Simulation summary

[HSE06-D3(BJ)//r²SCAN+rVV10 with a ωB97M-V cluster correction] hydrogen-passivated Si0.5Ge0.5(100)-2×1 surface with a single H bonded to every dimer atom, etch step (*Ge)2(*SiH)Ge• + NF3(g) → (*Ge)2(*SiH)GeF + NF2(g) (the dangling bond taking F from NF3), 1.22 nm² cell (remark: not checked against measurements; one random arrangement of the alloy): energy change on adsorption of the intact reactant (negative if bound) = -0.14 eV, E(separated products) − E(separated reactants) = -2.29 eV, adsorbed product complex energy with respect to the isolated reactants = -2.44 eV, desorption energy of the gas-phase product = 0.15 eV
[LAK on r²SCAN geometries] amorphous 3:2:1 indium-gallium-zinc oxide, In atom (bonded to 6 O; 3.40 Å from the defect) (the higher in coupling of 2 such) at an O vacancy holding one H (charge +1; as H on metal; the missing O was bonded to 2 In and 1 Ga; nearest metals In at 1.9 Å, In at 2.1 Å, Ga at 2.7 Å, Ga at 3.1 Å and Ga at 3.4 Å) (remark: such values missed their lab check, which had only other elements; a learned potential made the glass): ¹¹⁵In nuclear quadrupole coupling constant (C_Q) = -206 MHz
[ωB97M-V/SMD//B3LYP-D4] aqueous cleavage of the Si-P bond of SiH2(OH)-PH2 (a cluster model of phosphorus-doped silicon) by acid hydrolysis with H3O⁺, 3 further explicit waters, etchant at 1 mol/L, direct path with no adduct (remark: this method missed its lab check; probably too high, as the hydronium must stay beside the bond): Δ‡G at 25 °C (greatest increase from the reactants or any preceding local minimum) = 80.6 kJ/mol, log10 of the reaction rate per bond in 1/s from the Eyring equation at 25 °C with 1 M etchant = -1.3, Eyring log(k2/M⁻¹ s⁻¹) per bond at 25 °C and infinite dilution = -1.3
[LAK on r²SCAN geometries] amorphous In-Zn-O with In:Zn = 1:5, Zn atom (bonded to 4 O at 1.88 to 2.12 Å), defect-free, quenched sample 3 (remark: such values missed their lab check; a learned potential made the glass): zinc-67 quadrupolar coupling C_Q = 39.6 MHz